Computed values

Compound  Symmetry  Case  Theory  Remark  Substitution energy E_sub [eV]
SnSSe  P3m1  Cl substituting for Se, under -1.2% of biaxial strain in the (0001) plane, 1 in 9  PET-OMat-S+D3(BJ) (machine-learned potential)  -  -1.19
Sr₂TiTaO₆  P4/mmm, No. 123  Ba-on-Sr substitution (BaSr), 1 out of 8  DFT (PBEsol)  -  0.19
Sc3In2N5  R-3m  Sn substituting for In, 1 in 6  optB88-vdW  doubtful: it includes the strain energy of another functional's geometry  1.09
ZrTiS₃Se  P3m1, No. 156  Cl-on-Se substitution (ClSe), 1 out of 4  DFT-LDA  doubtful: it includes the strain energy of another functional's geometry  -1.13
Ba₂AgSb  Fm3̄m, No. 225  Si-on-Sb substitution (SiSb), 1 out of 8  DFT (PBE)  doubtful: it includes the strain energy of another functional's geometry  2.05
α-Si3N4  P31c  C substituting for N (site 4 of 4), 1 in 16  vdW-DF2  doubtful: it includes the strain energy of another functional's geometry  3.41
SiCO4  P21  Al substituting for C, 1 in 4  PBEsol+D3  doubtful: it includes the strain energy of another functional's geometry  -3.40
YSc4N5  R-3m  C substituting for N (site 2 of 3), 1 in 15  SevenNet-0 (machine-learned potential)  -  3.24
InGaAl2Sb4  Pm  Ge substituting for Al (site 1 of 2), 1 in 8  DFT (PBE)  doubtful  0.88
Zr₃N₄  I4₁/amd, No. 141  Si-on-N substitution (SiN), 1 out of 16  DFT (PBEsol)  doubtful: it includes the strain energy of another functional's geometry  4.41
Bi₂Sb₄Se₂Te₇  P1, No. 1  Hf-on-Bi substitution (HfBi) (next to 2 Se and 4 Te), 1 out of 4  rev-vdW-DF2  doubtful: it includes the strain energy of another functional's geometry  -1.45
beta-Ge₃N₄  P6₃/m, No. 176  C-on-N substitution (CN) (site 2 of 2), 1 out of 16  SevenNet-0 (machine-learned potential)  -  2.31
In₄P₂AsSb  R3m, No. 160  Mg-on-In substitution (MgIn) (next to 3 P and 1 Sb), 1 out of 16  DFT (PBE)  -  -0.54
Zr₂NbC₂N  P3̄m1, No. 164  Mo-on-Nb substitution (MoNb), 1 out of 4  PET-OMAD-S (machine-learned potential)  -  1.39
InGaSSe  -  Br-on-S substitution (BrS) in a sheet, 1 out of 9  DFT (PBEsol)  doubtful  0.85
HfZrC  Pmn21  W substituting for Hf, 1 in 8  DFT (PBE)  doubtful: it includes the strain energy of another functional's geometry  0.74